Calculated properties

Within optPBE-vdW, CrMn2Ni [Fm-3m] (+3.6% biaxial strain in the (001) plane) (remark: doubtful) is found to have a lowest zone-centre optic mode frequency (negative when imaginary) of 185.9 cm-1. V2GaN [P6_3/mmc] was studied in DFT (r2SCAN), where its V/N equals 11.5 Å3/atom. Zn4As2IBr [I-4] (+0.8% biaxial strain in the (100) plane) was studied in DFT-LDA, where its V/N equals 25.0 Å3/atom. Within MACE-MPA-0 (machine-learned potential), MgTiN2 [I4_1/amd] is found to have a formation energy from the elements of -1.35 eV per atom.